DFT results

the aqueous cleavage of the Si-N bond of SiF3-N(SiH3)2 (a cluster model of silicon nitride) by F⁻, 6 further explicit waters, etchant at 1 mol/L, associative path
functional: ωB97M-V/SMD//B3LYP-D4
remark: this method missed its lab check
electronic energy of TS4 (Si–N bond cleavage) relative to the separated reactants: -102.6 kJ mol⁻¹
ΔE$_{el}$(separated reactants → product complex): -124.2 kJ mol⁻¹

bond-cleaving attack of HF, accompanied by AcOH, on the Si–N bond of the Si3N4 cluster model Si(NH$_{2}$)$_{2}$(OH)-NHSiH$_{3}$ in water, associative route in 1 M pre-associated etchant with 3 extra explicit solvent waters
functional: ωB97M-V/SMD//B3LYP-D4
remark: this method missed its lab check
electronic energy of the fourth transition state (hydrogen transfer) relative to the isolated reactants: -142.2 kJ mol⁻¹
electronic energy change from the separate reactants to the fourth intermediate (adduct): -149.6 kJ mol⁻¹
electronic energy of the fifth transition state relative to the separated reactants (2 H transfers): -119.3 kJ/mol
electronic energy of INT5 (adduct) relative to the isolated reactants: -180.3 kJ mol⁻¹
electronic energy of transition state 6 with respect to the isolated reactants, Si-N cleavage: -159.1 kJ mol⁻¹

water-only wet etch step on an oxidized Ge nitride surface (cluster GeF$_{3}$-NH$_{2}$, Ge-N bond hydrolyzed), 3 additional explicit water molecules, pure water, associative mechanism
functional: ωB97M-V/SMD//B3LYP-D4
remark: this method missed its lab check
electronic energy of the fourth transition state relative to the separated reactants (Ge-O forms): -102.3 kJ/mol
electronic energy change from the separate reactants to the fourth intermediate (adduct): -143.1 kJ mol⁻¹
electronic energy of the fifth transition state relative to the separated reactants (Ge-N breaks and H transfer): -55.1 kJ/mol
ΔE$_{el}$(separated reactants → product complex): -145.1 kJ mol⁻¹